Calculated properties

[r²SCAN+rVV10] Cs2Sc2ZrTe6 in C2/m: energy offset between the first and second valence bands = 0.00 eV
[r2SCAN] Ba5Zn2Sn in I4/mcm, #140: average volume per atom = 41.7 Å³ per atom
[r2SCAN] CaNiRhAs2 in P4/nmm, #129: shear modulus of elasticity = 44.5 GPa, elastic modulus = 119 GPa, Poisson's coefficient ν = 0.34, crystal density = 6.96 g/cc, bulk modulus = 121 GPa, universal anisotropy factor A_U = 0.24
[r2SCAN] Sm2Co7B3 in P6/mmm, #191: average net Bader charge per Sm atom = 1.44 e, average net Bader charge per Co atom = -0.20 e, average net Bader charge per B atom = -0.50 e
[r²SCAN shifted to the HSE06 gap] CuBSeS in Cc, #9: static refractive index n(0) = 2.77, clamped-ion dielectric permittivity ε(∞) = 7.69, real part of the complex refractive index at 589 nm = 2.96, long-wavelength Δn = 0.098, birefringence value (Δn) at λ = 589 nm = 0.125, E_onset (direct absorption, α = 1/μm) = 3.12 eV
[r²SCAN+rVV10] CuSnSb in P3m1, #156: total DOS at the Fermi energy calculated with SOC = 0.39 per eV per atom
[r2SCAN] ZrTaNi2 in Amm2: unscreened Drude plasma energy = 3.18 eV, lowest principal unscreened plasma frequency = 2.70 eV, position of the lowest plasmon resonance = 16.47 eV, solar absorptivity of the opaque material = 42 %, luminous transmittance T_lum for a 10 nm thin film = 21 %, width of the hyperbolic region = 0.00 eV
[r2SCAN] V2Ru in C2/m, #12: lightness in the CIE L*a*b* color space = 82, colour parameter a* = 0.00, b* value = -2, C* = 2
[r2SCAN] K5NpO4(O2)2 in I-4: average volume per atom = 16.5 Å³ per atom
[r2SCAN] C20H14O2S2 in C2/c: r²SCAN energy gap without spin-orbit interaction = 2.38 eV
[r²SCAN+rVV10] K3LaEr2Se6 in C2/m, #12 (remark: 4f levels left out): hull distance = 9 meV/atom, crystal density = 5.05 g/cc
[r2SCAN] AgCu3Se3 in R-3, #148: average net Bader charge per Ag atom = 0.44 e, average net Bader charge per Cu atom = 0.43 e, average net Bader charge per Se atom = -0.58 e